First-principles data

| formula | symmetry | system | functional | remark | surface energy [J/m²] |
|---|---|---|---|---|---|
| ordered LiBr$_{0.5}$I$_{0.5}$ (1 1 0) | I-42d, #122 | thickness t = 8.6 Å | LDA | doubtful: it includes the strain energy of another functional's geometry | 0.22 |
| InAl$_{4}$As$_{4}$Sb (11-20) | R3m, #160 | thickness t = 4.1 Å | SG4 | doubtful: it includes the strain energy of another functional's geometry | 0.55 |
| HfZrMo | I4mm | (100) surface, 8.4 Å film | SG4 | doubtful: it includes the strain energy of another functional's geometry | 2.16 |
| YMnAu$_{4}$ (1 1 0) | P4/mmm, #123 | thickness t = 5.0 Å | MACE-MPA-0 (machine-learned potential) | - | 0.74 |
| Mn2HfWO8 | Cmmm | (010) surface, 3.5 Å film | PBEsol | not the ground state | 0.47 |
| Pu$_{2}$Ni$_{2}$Sn (1 0 0) | P4/mbm, #127 | thickness t = 7.0 Å | PBEsol | not the ground state | 1.50 |
| PtZn$_{3}$ (1 0 0) | I4/mmm, #139 | thickness t = 3.7 Å | PBEsol | - | 1.31 |
| ordered In$_{0.5}$Ga$_{0.5}$S (1 0 0) | P2$_{1}$/m, #11 | thickness t = 12.7 Å | r²SCAN | - | 0.11 |